Computed values

CuAu-I Ga0.5Al0.5As, K-for-Ga substitution (K_Ga), alloy with ordered site occupancies by DD-RSH-CAM (remark: this charge state isn't settled) → distance from the K atom to its nearest neighbour, As (charge +2) 2.96 Å, displacement of the K atom from the lattice site (charge +2) 0.95 Å, distance from the K atom to its nearest neighbour, As (charge 0) 2.86 Å, displacement of the K atom from the lattice site (charge 0) 1.06 Å, distance from the K atom to its nearest neighbour, As (charge -1) 2.86 Å, displacement of the K atom from the lattice site (charge -1) 0.94 Å
amorphous SiO2 with 4.1 × 10¹⁴ Si-CH3 groups/cm², etch step (*O)2Si(CH3)2 + HF(g) + NH3(g) → (*O)2SiF(CH3) + CH4(g) + NH3(g) (HF replacing CH3, with NH3 as the proton's relay), Si site with initial bond lengths Si-O 1.64, 1.65 Å and Si-C 1.84, 1.85 Å, breaking the 1.84 Å bond, 1.45 nm² cell by transition-state theory on rev-vdW-DF2//r2SCAN+rVV10 (remark: r2SCAN+rVV10 missed its lab check on barriers; a higher saddle may lie on the way; may include the release of crowding strain; one patch of a glass that a learned potential made; one site of one small amorphous model) → log10 of the rate constant of crossing the barrier in s⁻¹ (from the adsorbed state, 25 °C) -13.3, log10 of the rate constant of crossing the barrier in s⁻¹ (from the adsorbed state, 250 °C) -2.7
reaction Mo((CH3)3CN)2(N(CH3)2)2* → Mo((CH3)3CN)2(N(CH3)2)* + N(CH3)2* on Si-terminated tetragonal MoSi2(112) precovered with 1.8 (CH3)3CN per nm², surface cell area 1.65 nm² by harmonic transition-state theory on r2SCAN+rVV10//rev-vdW-DF2 (remark: the same calculation in rev-vdW-DF2 missed its lab check on clean surfaces' barriers; the surface itself rearranges; the barrier may be far too high, as the path may not begin at the reactant's lowest pose; the layer rearranges into a higher form than its reference, and a lower one may exist; may be too fast, as any rise to the separated fragments isn't counted) → log10 of the forward rate constant in s⁻¹ (200 °C) 1.8, log10 of the forward rate constant in s⁻¹ (300 °C) 3.8, log10 of the forward rate constant in s⁻¹ (400 °C) 5.1
Si(100)-2×1 saturated with one NH2 and one H per dimer (NH2 groups aligned on one side of the row), band of the antisymmetric deformation of CH3 bonded to C (mixed with the antisymmetric deformation of CH3 bonded to N; scissor of CH2 bonded to C and N; 7 modes per cell) at the reacting site after the step N-H* + Hf(NEtMe)4 → N-Hf(NEtMe)3* + HNEtMe, cell area 1.2 nm² by DFT-PBEsol (remark: not checked against measurements; the product may have lower forms; rough, from few k-points) → infrared intensity (per cell, summed over both in-plane directions) 45 km/mol